C on Si's site with added H near the interface of nitrided SiO2 on the polar faces of 4H-SiC (5.8 Å into the 4H-SiC from interface 1 (4H-SiC Si face (0001), SiO<sub>2</sub> nitrided)) was studied in HISS (remark: one site in one model; not checked against measurements), where its binding energy (positive if bound) relative to a free H atom (charge +1 before and after) equals 3.66 eV, its binding energy (positive if bound) relative to a free H atom (charge 0 before and after) equals 2.21 eV, its binding energy (positive if bound) relative to a free H atom (charge -1 before and after) equals 2.85 eV, its binding energy (positive if bound) relative to a free H atom (Fermi level at the VBM of 4H-SiC) equals 3.66 eV, its binding energy (positive if bound) relative to a free H atom (Fermi level at mid-gap of 4H-SiC) equals 2.21 eV and its binding energy (positive if bound) relative to a free H atom (Fermi level at the CBM of 4H-SiC) equals 2.74 eV.

Within r2SCAN meta-GGA, C on O's site with added H near the interface of amorphous SiO2 on amorphous InGaZnO4 (2.5 Å into the amorphous InGaZnO4 from interface 2) (remark: one site in one model; includes a wider rearrangement of the stack; an unsure charge correction; the passivant doesn't stay bonded at the defect; its depth differs with its charge; not checked against measurements) is found to have a binding energy (positive if bound) relative to a free H atom (charge +5 before and after) of 4.20 eV and a binding energy (positive if bound) relative to a free H atom (Fermi level at the CBM of amorphous InGaZnO4) of 2.69 eV.